First-principles data

Compound, Space group, System, Functional, Remark, Result
GaSb, F-43m, "recoiling Ga atom, bonded to 4 Sb, 144-atom cell at 0 K, kicked along [-1 -0.72 0.65], 11° from pointing at a bonded neighbour, on a line that passes 0.5 Å from the Sb atom 2.6 Å ahead, one trajectory after a recoil of 15.7 eV", r2SCAN, not checked against measurements; the pseudopotentials are a few % off in the closest collision, max. PE over trajectory frames (perfect lattice taken as zero) 12.80 eV
BN, F-43m, "recoiling B atom, bonded to 4 N, 184-atom cell at 0 K, kicked about 3° off [111], 3° from pointing at a bonded neighbour, on a line that passes 0.1 Å from the N atom 1.6 Å ahead, one trajectory after a recoil of 39.1 eV", HSE06 on r2SCAN geometries, not checked against measurements, max. PE over trajectory frames (perfect lattice taken as zero) 29.56 eV
HfO2, -, "Hf recoil, monoclinic baddeleyite structure, axes a < b < c, β = 99°, bonded to 7 O, 192-atom cell at 0 K, kicked along [-0.6 -0.44 1], 25° from pointing at a bonded neighbour, on a line that passes 0.9 Å from the O atom 2.0 Å ahead, one trajectory after a recoil of 17.2 eV", r2SCAN molecular dynamics, "may be off, as a trajectory didn't conserve energy well", excess potential energy over the defect-free crystal at t = 10.55 fs 2.13 eV; excess potential energy over the defect-free crystal at t = 13.35 fs 3.22 eV; excess potential energy over the defect-free crystal at t = 19.43 fs 5.29 eV; excess potential energy over the defect-free crystal at t = 28.18 fs 8.23 eV; excess potential energy over the defect-free crystal at t = 42.31 fs 10.47 eV; excess potential energy over the defect-free crystal at t = 61.06 fs 10.86 eV
SiO2, -, "Si recoil, α-quartz structure, bonded to 4 O, 180-atom cell at 0 K, kicked along [-0.41 0.18 0.24 -1], 51° from pointing at a bonded neighbour, on a line that passes 1.2 Å from the O atom 1.1 Å ahead, one trajectory after a recoil of 32.6 eV", r2SCAN, not checked against measurements, max. PE over trajectory frames (perfect lattice taken as zero) 24.64 eV